Calculated properties

We ran r2SCAN+D3(BJ)-ATM on C$_{12}$H$_{8}$O$_{4}$S$_{4}$ (space group C222$_{1}$) (under biaxial strain of -1.2% in the (001) plane) and found that its mean electron mass is 1.72 electron masses.
We ran GGA-PBEsol on FeHf$_{2}$Si$_{2}$ (space group P4/mbm) and found that its energy of formation is -0.79 eV per atom.
We ran r²SCAN on Sc$_{2}$Se$_{3}$ (space group R$\bar{3}$) and found that its energy of formation is -1.96 eV per atom.
When CrNi$_{3}$ (space group Pmmm) (under biaxial strain of +1.5% in the (001) plane) is calculated with DFT-LDA, the density of states within about 0.2 eV of the Fermi level is 1.242 states/eV per atom, the mean Fermi velocity is 2.573 10⁵ m/s, the largest spin moment on one atom is 0.001 μB, the energy relative to the unstrained cell is 7.775 meV/atom and the mean in-plane stress, positive in tension is 7.939 GPa.
We ran PET-OMAD-S (machine-learned potential) on Rh$_{5}$Cu$_{2}$ (space group Immm) and found that its volume is 13.0 Å³ per atom.
When HfNbS4 (space group P-3m1) (+1.6% uniaxial strain along [1-100]) is calculated with HISS, the density of states within about 0.4 eV of the Fermi level is 0.281 states/eV per atom.
When In$_{2}$SnS$_{4}$ (space group Cmcm) is calculated with GGA-PBEsol, the energy of formation is -0.54 eV per atom.
We ran HSE on BaPbTi$_{2}$O$_{6}$ (space group Amm2) and found that its computed band gap is 3.57 eV.
We ran SCAN on Rb2PtF6 (space group P-3m1) (remark: doubtful) and found that its mean electron mass is 3.46 electron masses.
When CoPd (space group R$\bar{3}$m) (pressurized to 10 GPa) is calculated with LAK, the density of states within about 0.2 eV of the Fermi level is 0.949 states/eV per atom, the mean Fermi velocity is 4.035 10⁵ m/s, the spin polarisation near the Fermi level is -76.56 % and the largest spin moment on one atom is 2.120 μB. In experiments on CoPd (phase not stated) at ambient pressure, the ordered moment is 1.97 μB (for Co, neutron diffraction).
We ran r²SCAN on A15 Nb$_{3}$Al (space group Pm$\bar{3}$n) (pressurized to 1.5 GPa) and found that its volume is 17.3 Å³ per atom.
We ran r2SCAN+D3(BJ)-ATM+SOC on Sc$_{5}$SiTe$_{4}$ (space group I4/m) and found that its density of states within about 0.2 eV of the Fermi level is 0.593 states/eV per atom.
We ran rev-vdW-DF2 on ZrSn$_{3}$Se$_{8}$ (space group Cm) and found that its density of states within about 0.4 eV of the Fermi level is 0.326 states/eV per atom.
We ran r2SCANh on Na$_{2}$Pt$_{4}$SeS$_{5}$ (space group Cm) and found that its computed smallest direct gap is 1.820 eV.
We ran r²SCAN on Zr$_{2}$Ni$_{2}$GeSb (space group I$\bar{4}$2d) and found that its density of states within about 0.4 eV of the Fermi level is 0.384 states/eV per atom.
When CrPt$_{4}$Ni$_{3}$ (space group I4/mmm) is calculated with r²SCAN, the density of states within about 0.2 eV of the Fermi level is 0.943 states/eV per atom, the spin polarisation near the Fermi level is -39.34 % and the largest spin moment on one atom is 2.875 μB.
We ran HSEsol on Ca$_{3}$CdZn$_{2}$N$_{2}$As$_{2}$ (space group Pm) and found that its computed band gap is 0.68 eV.
We ran PET-OMat-S (machine-learned potential) on NbB$_{12}$ (space group Fm$\bar{3}$m) and found that its energy of formation is -0.03 eV per atom.
When SrRh$_{2}$Si$_{2}$ (space group I4/mmm) is calculated with r²SCAN, the density of states within about 0.4 eV of the Fermi level is 0.315 states/eV per atom, the shear modulus (Hill average) is 71.54 GPa, the Young's modulus (Hill average) is 170.4 GPa, the elastic constant C11 is 236.4 GPa, the elastic constant C12 is 97.79 GPa and the elastic constant C13 is 51.27 GPa.
We ran DFT-LDA on NbMoCo3Al3 (space group Pmm2) and found that its net moment is 0.23 μB per atom.
We ran GGA-PBEsol on MgBeSi$_{2}$As$_{4}$ (space group I$\bar{4}$) and found that its mean electron mass is 0.43 electron masses.
When Ni$_{6}$Al$_{5}$Si (space group Cmmm) is calculated with r²SCAN, the bulk modulus is 182 GPa.
We ran GGA-PBEsol on SrTiNiAs$_{2}$ (space group C2) and found that its density of states within about 0.4 eV of the Fermi level is 0.658 states/eV per atom, its spin polarisation near the Fermi level is 0.14 %, its largest spin moment on one atom is 0.041 μB and its energy relative to the I-4m2 order is 93.95 meV/atom.
We ran GGA-PBEsol on Fe$_{2}$CoNi (space group P4/mmm) (under biaxial strain of -4.5% in the (110) plane) and found that its density of states within about 0.2 eV of the Fermi level is 1.047 states/eV per atom, its mean Fermi velocity is 2.561 10⁵ m/s, its spin polarisation near the Fermi level is -68.46 %, its largest spin moment on one atom is 2.573 μB and its mean in-plane stress, positive in tension is -24.94 GPa.